DFT results

Compound & Symmetry & Case & Method & Result \\
\hline
PtNb₂S₆ (platinum niobium sulfide) & P1̄ & ordered, space group C2/m & BEEF-vdW & average DOS within approximately ±0.4 eV of the Fermi level 0.446 states/eV per atom \\
β-PbO2 & P42/mnm & +1% biaxial strain in the (110) plane & DFT-PBEsol & strain energy 2.963 meV atom⁻¹; mean biaxial stress (tension positive) 3.391 GPa \\
Mg₂Zn₂SSe₂Te & Amm2 & - & HSE06+BSE & median of the optical transition energies 5.222 eV \\
Nb₂Co₃NiSi₄ (niobium cobalt nickel silicide) & P4̄m2 & - & PET-OMat-S (machine-learned potential) & cell volume per atom 12.9 Å^3/atom \\